DFT results

1. IGZO (InGaZnO₄) (space group P2/m, No. 10), Mn dopant on a Ga site, Ga and Zn ordered in rows, charge 0, spin 2, about Cs symmetry, nucleus: In with 6 O at 2.14 to 2.25 Å, 3.63 Å from the atom with the most spin, mean of 2 alike: r²SCAN on HSE06 geometries site spin magnetisation (Voronoi-cell integration) 0.003 electrons
2. Nb (space group Im-3m), Ge on Nb's site: r²SCAN + defect scattering theory residual resistivity increase per at.% of defects, dilute limit 5.11 μΩ cm per at.%